[PBE] GeSiCSn [P3m1], +2.4% biaxial strain in the (0001) plane, other dimensions held: mean distance to the nearest neighbour = 2.221 Å, shortest distance from C to its first shell of neighbours = 1.905 Å, longest distance from C to its first shell of neighbours = 2.329 Å
[LDA] SnGe4SiN8 [R3m]: mean electron effective mass = 0.22 m_e
[HSE06@PBE] SbI₃ [P6₃, no. 173], under uniaxial strain of -3.6% in the [112̄0] direction: calculated smallest direct gap = 2.436 eV; vs experimental value: unstrained SbI3 (R-3): band gap = 2.2 eV
[PBE] AgCuNiSn [F-43m], +0.5% biaxial strain in the (001) plane (remark: doubtful): mean in-plane stress, positive in tension = 0.318 GPa